{"compound": "W3Si5Ge", "space_group": "C2", "method": "r²SCAN", "Si–neighbour distance averaged over the 10 closest atoms [Å]": 2.629, "Ge–neighbour distance averaged over the 10 closest atoms [Å]": 2.643}